DFT results

Task: estimate the HSE06 result for BaF₂ (space group P6̄2m) (remark: doubtful: it includes the strain energy of another functional's geometry).
Answer: formation energy per atom -4.00 eV atom⁻¹
Experiment gives BaF2 (Fm-3m) a formation enthalpy of -286.9 kcal/mol (single crystal, 298 K).

Q: What does LDA give for Mg6TiO8 (space group Fm-3m) (+1.5% uniaxial strain along [001]) (remark: without LO-TO splitting)?
A: The highest Γ-point phonon frequency is 666 1/cm.

Q: What does HSE06+D3(BJ) give for rhombohedral WS₂ ((0001) biaxial strain, ε = +1.2%)?
A: The calculated min. direct gap is 2.166 eV.
In the lab, unstrained WS2 (3R, R3m) shows a smallest direct gap of 2.06 eV (77 K, A exciton transition energy, exciton binding not added).

Q: What does r2SCAN give for GeSi₂ (space group P2/m)?
A: The average of the 4 shortest interatomic distances from the Ge site is 2.408 Å.

Task: estimate the Stillinger-Weber (force field) result for ordered Cd₀.₂₅Hg₀.₂₅Zn₀.₅Se (space group P3m1) (remark: without LO-TO splitting).
Answer: highest Γ-point phonon frequency 321 1/cm

Task: estimate the PET-OMAD-S (machine-learned potential) result for TiOsIrIn (space group F-43m).
Answer: polycrystalline shear modulus in the Voigt-Reuss-Hill approximation 99.47 GPa, aggregate Young's modulus Y (VRH) 260.2 GPa, elastic stiffness coefficient c11 322.4 GPa, elastic stiffness coefficient c12 177.9 GPa, elastic stiffness coefficient c44 123.2 GPa and Poisson's ratio (Voigt–Reuss–Hill average) 0.308

Q: What does SCAN give for AlRuNb (space group P6̄m2)?
A: The formation energy per atom is -0.37 eV atom⁻¹.

Task: estimate the r2SCAN+D3(BJ)-ATM result for B₆AsP₃Sb₂ (space group P1).
Answer: hole conductivity effective mass (directional harmonic mean) 0.253 m_0

Task: estimate the HSE06 result for VGeO₄ (space group I4̄) (-3% strain along the [001] axis, no transverse cell relaxation) (remark: without LO-TO splitting).
Answer: highest Γ-point phonon frequency 962 1/cm

Task: estimate the HSE12 result for ordered CdPbS₀.₅Se₁.₅ (space group P3m1).
Answer: atomic volume 32.5 Å3/atom

Q: What does rVV10 give for vacancy-ordered double perovskite ZrCs₂Br₆ (remark: doubtful)?
A: The electron effective mass m* is 1.53 m_0.

Task: estimate the HSE06 result for Co₂ZrSr (space group P4/mmm) (keeping the CaZrCo₂ lattice).
Answer: density of states within about 0.2 eV of the Fermi energy 0.596 states/eV per atom, spin polarisation of the electronic states near the Fermi level -22.17 % and largest local spin magnetic moment μ_spin 1.693 μ_B

Q: What does LDA give for L12 Ni₃Mn (space group Pm3̄m) (+2% strain along the [110] axis, no transverse cell relaxation)?
A: The calculated band gap Eg is 0.00 eV.
As measured, unstrained Ni3Mn (ordered fcc, Pm-3m) has a band gap of 0 eV (metallic, no gap).

Q: What does PET-MAD-S 1.6+D3(BJ) (machine-learned potential) give for Rh3P3I5F (space group P31m)?
A: The polycrystalline shear modulus in the Voigt-Reuss-Hill approximation is 15.69 GPa, the aggregate Young's modulus Y (VRH) is 41.39 GPa, the elastic stiffness coefficient c11 is 97.57 GPa, the elastic stiffness coefficient c12 is 43.81 GPa, the elastic stiffness coefficient c13 is 12.33 GPa and the elastic stiffness coefficient c33 is 47.21 GPa.

Task: estimate the PBEsol result for SnPb₃O₆ (space group R3̄) (+2% strain along the [112̄0] axis, no transverse cell relaxation).
Answer: strain energy 3.313 meV per atom and axial stress under uniaxial loading (tensile positive) 3.617 GPa

Q: What does r2SCAN+rVV10 give for AlB₂N₃ (space group Cm) (uniaxial strain ∥ [100]: -3%)?
A: The longest Al bond length in the first coordination shell is 1.886 Å and the average lateral strain is 0.228 %.

Task: estimate the r2SCAN result for Al₄CO₄ (space group I4̄) (remark: without LO-TO splitting).
Answer: highest Γ-point phonon frequency 845 1/cm

Task: estimate the r2SCAN+D3(BJ)-ATM result for CdKCsO₂ (space group C2/m).
Answer: hole conductivity effective mass (directional harmonic mean) 2.567 m_0

Task: estimate the PET-OMAD-S (machine-learned potential) result for ZrScLu₂P₄ (space group P2/m).
Answer: polycrystalline shear modulus in the Voigt-Reuss-Hill approximation 52.93 GPa, aggregate Young's modulus Y (VRH) 134.4 GPa, Poisson's ratio (Voigt–Reuss–Hill average) 0.269, longitudinal wave velocity of the polycrystalline aggregate 5.013 km s⁻¹, isotropic aggregate VS 2.817 km s⁻¹ and θD from elastic constants 349.8 K

Task: estimate the MACE-MPA-0 (machine-learned potential) result for GaIn₅Sb₅As (space group P3m1).
Answer: formation energy per atom -0.13 eV atom⁻¹

Q: What does SevenNet-0 (machine-learned potential) give for V2CGe (space group R3m)?
A: The bulk elastic modulus is 185 GPa.
Experimentally, V2CGe (MAX phase, P63/mmc) has a bulk modulus of 165 GPa.

Task: estimate the MS-PBEl result for Al₂Cu₂Pd₂TiNb (space group P4̄m2).
Answer: density of states within about 0.2 eV of the Fermi energy 0.299 states/eV per atom

Q: What does r2SCAN give for AlCo₂Sc (space group Fm3̄m) (remark: without LO-TO splitting)?
A: The highest Γ-point phonon frequency is 337 1/cm.

Task: estimate the PBEsol+DMFT result for AlNiTa (space group Imma) (keeping the TaAgAl lattice).
Answer: calculated band gap Eg 0.00 eV